CaMn<sub>2</sub>PAs (#156), at 4 GPa by PBEsol → theoretical energy gap 0.00 eV
Sn<sub>2</sub>Ge<sub>2</sub>Se<sub>3</sub>Te (#6), +0.8% uniaxial strain along [010] by HSE06@PBE → theoretical energy gap 0.69 eV
Pd<sub>2</sub>GeSi (#4), -2.4% biaxial strain in the (001) plane by PBEsol → theoretical energy gap 0.00 eV
Cd2SeS (Pmn21), +0.5% biaxial strain in the (001) plane by PBE → theoretical energy gap 0.67 eV
SnBi<sub>2</sub>Sb<sub>2</sub>Te<sub>7</sub> (#156), +0.8% biaxial strain in the (0001) plane by PBE0@PBE (remark: doubtful: the step to a band edge, which was taken from another method's bands, may not hold here) → theoretical energy gap 0.73 eV
Ca<sub>2</sub>TiSnO<sub>6</sub> (#25) by PBEsol → theoretical energy gap 2.54 eV
AlPN<sub>2</sub> (#156) by LDA → theoretical energy gap 0.00 eV
BaSrNbTiO6 (P4mm), +2.4% biaxial strain in the (001) plane by rSCAN → theoretical energy gap 0.00 eV
BaSnN<sub>2</sub>C<sub>2</sub>S<sub>2</sub>Cl<sub>2</sub> (#6), +1.6% biaxial strain in the (001) plane by PBE → theoretical energy gap 2.59 eV
Ni<sub>3</sub>Cu<sub>3</sub>Sn<sub>2</sub> (#6), +3% shear strain between [010] and [001] by PBE → theoretical energy gap 0.00 eV
AlAsO<sub>4</sub> (#82) by PBE0@PBE → theoretical energy gap 6.98 eV
anatase HfO<sub>2</sub> by PW91 → theoretical energy gap 4.33 eV [expt.: HfO2 (phase not stated): band gap = 5.8 eV (approximate value)]
NbSnSSe<sub>3</sub>, 2D sheet by revPBE → theoretical energy gap 0.00 eV
B<sub>4</sub>N<sub>3</sub>P (#187) by HSE06@PBE → theoretical energy gap 0.38 eV
diamond-cubic Ge by r2SCAN+D3(BJ) → theoretical energy gap 0.36 eV
MgZnO2 (Pmn21) by HSE06@PBE → theoretical energy gap 3.41 eV [expt.: Mg0.5Zn0.5O (alloy): band gap = 4.5 eV (film, metastable solid solution)]
Mo4S4Se3Te (P3m1), +0.75% biaxial strain in the (0001) plane by LDA → theoretical energy gap 0.00 eV
InTe, 2D sheet by PBE → theoretical energy gap 1.35 eV
WTiSeTe<sub>3</sub> (#156), at 1 GPa by LDA → theoretical energy gap 0.00 eV
PbGe (P63mc), +1.5% biaxial strain in the (11-20) plane, other dimensions held by PBEsol → theoretical energy gap 0.00 eV
Hf<sub>2</sub>RuNiSi<sub>2</sub> (#166), at 1.5 GPa by PBEsol → theoretical energy gap 0.00 eV
BaPbHf2O6 (Pmm2) by HSE06@PBE → theoretical energy gap 4.99 eV
ScCu<sub>3</sub>In<sub>2</sub>O<sub>6</sub> (#12), -2.25% uniaxial strain along [100], other dimensions held by PBE → theoretical energy gap 0.95 eV
SnZnO<sub>2</sub> (#99) by r2SCAN+rVV10 → theoretical energy gap 1.76 eV